Computed values

[DFT (r2SCAN)] Pb2Y2O7 in No. 227: electron effective mass = 0.35 m0
[r2SCAN+rVV10] YTeO3(NO3) in Cmce: average volume per atom = 14.2 A^3/atom
[DFT (r2SCAN)] La2Pt4Ge3Bi in No. 115: absolute value of the nuclear quadrupole coupling constant of bismuth = 336 MHz, highest-frequency Bi NQR line = 56.0 MHz
[DFT (r2SCAN)] Y2CuSi in No. 38: resistivity–mean free path product along the worst axis = 39.8 ×10⁻¹⁶ Ω m², transport spin polarization = 25 %
[r2SCAN+U] Na2CeNpBr8 in No. 2: energy above hull (E_hull) = 40 meV atom⁻¹, density = 4.22 g cm⁻³
[r2SCAN+rVV10] Cs3Hf2P5S18 in Cc: mean Bader charge on cesium atoms = 0.86 e, mean Bader charge on hafnium atoms = 2.23 e, mean Bader charge on phosphorus atoms = 1.62 e, mean Bader charge on sulfur atoms = -0.84 e
[r2SCAN+rVV10] Cs2Se5 in P212121: elastic stiffness constant C44 = 3.9 GPa, elastic stiffness constant C55 = 5.4 GPa, elastic stiffness constant C66 = 6.7 GPa
[r2SCAN+U] Sn3MoF9 in No. 9: average volume per atom = 19.9 A^3/atom
[r2SCAN+rVV10] RaCaAs2 in P-6m2: mean Bader charge on radium atoms = 1.34 e, mean Bader charge on calcium atoms = 1.42 e, mean Bader charge on arsenic atoms = -1.38 e
[DFT (r2SCAN)] LiNb3Cl8 in Cmce: electron effective mass = 19.00 m0
[DFT (r2SCAN)] Mg2Cr3TiS8 in No. 166: valence-band effective DOS at room temperature = 2e+20 cm^-3, separation of the two highest valence bands in the VBM spin channel = 1.21 eV, absolute energy difference between the majority- and minority-spin VBMs = 1.45 eV
[DFT (r2SCAN)] FeB4 in No. 58: C_abs/V of a small sphere in water (400–700 nm) = 7.3 μm²/μm³, C_abs/V of a small sphere in water (700–1350 nm) = 8.3 μm²/μm³
[r2SCAN+rVV10] FrCeZnTe3 in Cmcm: electron effective mass = 17.00 m0
[DFT (r2SCAN)] SrIn2O4 in Pnma: band gap pressure coefficient = 41.2 meV/GPa, calculated change in band gap per unit volumetric strain = -6.01 eV, calculated derivative of the smallest direct gap with respect to ln V = -5.52 eV, bulk modulus −V(∂P/∂V) = 146 GPa
[r2SCAN+rVV10] BaNiCu in P21/m: G = 13.1 GPa, Young's modulus E = 33.5 GPa, lateral contraction ratio ν = 0.28, density = 5.10 g cm⁻³, bulk modulus −V(∂P/∂V) = 20.6 GPa, universal anisotropy factor A_U = 7.1
[r2SCAN+rVV10 shifted to the HSE06 gap] C13H14O6 in No. 2: direct-transition absorption onset at α = 1 × 10⁴ cm⁻¹ = 4.43 eV, calculated absorption onset energy minus bandgap = 0.04 eV, direct-transition absorption onset at α = 10 × 10⁴ cm⁻¹ = 4.59 eV, α_direct at λ = 589 nm = 0.00 per μm, limiting efficiency of a 0.5-micrometre-thick solar cell based on the direct absorption spectrum = 0.0 %
[hybrid DFT (HSE06)] GdBe2B4O8(BO3) in No. 33: calculated band-gap energy = 7.05 eV
[r2SCAN+rVV10] CsCu3S2 in No. 164: absolute value of the nuclear quadrupole coupling constant of copper = 45.8 MHz, highest-frequency Cu NQR line = 22.9 MHz, electric field gradient V_zz at S = 2.13 ×10²¹ V/m², asymmetry parameter of the electric field gradient at S = 0.00, absolute value of the nuclear quadrupole coupling constant of sulfur = 3.58 MHz, highest-frequency S NQR line = 1.79 MHz
[r2SCAN+SOC] lorenzenite (Na2Ti2Si2O9): r2SCAN+SOC band gap = 3.83 eV
[DFT (r2SCAN)] ScHfSi2 in Amm2: G = 86.7 GPa, Young's modulus E = 213 GPa, lateral contraction ratio ν = 0.23, density = 6.68 g cm⁻³, bulk modulus −V(∂P/∂V) = 132 GPa, universal anisotropy factor A_U = 0.74
[r2SCAN+rVV10] Rb4Bi3UTe8 in No. 166: NN Bi–Te separation = 3.16 Å, NN U–Te separation = 3.18 Å, NN Rb–Te separation = 3.63 Å
[r2SCAN+rVV10] C12H15BrN2O2 in No. 11: ΔH_f = -0.07 eV per atom
[DFT (r2SCAN)] MgGa2HfO6 in No. 146: elastic stiffness constant C15 = -4.9 GPa
[hybrid DFT (HSE06)] YAcPuO6 in P-31c: calculated smallest valence-to-conduction band separation at the same k-point = 2.63 eV
[DFT (r2SCAN)] LaAu12Al6 in No. 166: 450 nm reflectance = 67 %, 550 nm reflectance = 73 %, 633 nm reflectance = 74 %, 650 nm reflectance = 75 %
[DFT (r2SCAN)] Co2Pd in No. 139: site-projected magnetic moment of Co = 2.06 Bohr magnetons, site-projected magnetic moment of Pd = 0.32 Bohr magnetons
[DFT (r2SCAN)] CuMnS4 in No. 14: site-projected magnetic moment of Cu = -0.16 Bohr magnetons, site-projected magnetic moment of Mn = 4.10 Bohr magnetons
[DFT (r2SCAN)] CaLaRu2Sn2 in No. 99: absolute value of the nuclear quadrupole coupling constant of lanthanum = 11.2 MHz, highest-frequency La NQR line = 2.40 MHz, electric field gradient V_zz at Ru = 3.30 ×10²¹ V/m², asymmetry parameter of the electric field gradient at Ru = 0.68, absolute value of the nuclear quadrupole coupling constant of ruthenium = 36.7 MHz, highest-frequency Ru NQR line = 10.2 MHz
[DFT (r2SCAN)] Ta2Co2Pd in P4/mbm (remark: metallic, and in good metals electrons carry most of the heat): Pugh's ratio B/G = 2.05, P-wave velocity V_P = 5.17 km/s, transverse acoustic velocity = 2.81 km/s, mean sound velocity v_m = 3.14 km/s, Debye temperature (Θ_D) = 386 K, minimum lattice thermal conductivity = 1.0 W m⁻¹ K⁻¹
[r2SCAN+rVV10] Y3BiSb2 in No. 164: bulk modulus B = 64 GPa
[DFT (r2SCAN)] TaCoNi4 in F-43m: magnetic moment per atom = 0.35 μ_B/atom
[DFT (r2SCAN)] Ta5Nb5Mo2 in No. 12: ΔH_f = -0.05 eV per atom